First-principles data

* Ag in place of one W atom 3.1 Å below the Si-terminated tetragonal WSi2(112) surface: rev-vdW-DF2 (remark: this method missed its lab check on pure metals) E_sub (Ag replacing W, solid Ag and W as references) 2.59 eV, segregation energy relative to the equivalent site 5.1 Å below the surface (negative if this site is favored) -0.52 eV